DFT (r2SCAN) run on LiAgHgSiSe4 (Pc, no. 7) (remark: doubtful: it includes the strain energy of another functional's geometry) finished: ΔHf = -0.58 eV atom⁻¹
DFT (r2SCAN) run on Co-Cu-Al compound Co2CuAl4 (I4/mmm, no. 139), (101)-oriented surface, 11.0 Å film finished: magnetic moment per atom = 0.35 μB/atom
DFT (PBEsol) run on MgRuO3 (magnesium ruthenium oxide) (P6_322, no. 182) finished: Debye temperature from elastic wave velocities = 531.4 K
PBEsol+D3(BJ) run on In2Ga2SSe3 (Pm, no. 6), atomically thin sheet, 2 layers finished: hole eff. mass (directional harmonic avg.) = 3.060 m0
hybrid DFT (HSE06) run on HfZrS2Se2, F_S center (next to 2 Hf and 1 Zr) in a sheet, 1 in 12 finished: calculated HOMO-LUMO gap = 0.000 eV
DFT (r2SCAN) run on Cs2TeOF4 (Cmcm), neutral Cs vacancy (5-fold site), 32-atom cell finished: average outward movement of the atoms coordinating the defect site = 0.063 Å, maximum change in position of a host atom = 0.324 Å
DFT (r2SCAN) run on YMnNiGe2 (yttrium manganese nickel germanide) (I-4m2, no. 119), (100)-oriented surface, 6.0 Å film finished: magnetic moment per atom = 0.86 μB/atom
PBEsol+D3 run on InBP2 (11-20) surface (P3m1, no. 156), 7.2 Å film (remark: doubtful: it includes the strain energy of another functional's geometry) finished: γ_surf = 0.30 J m-2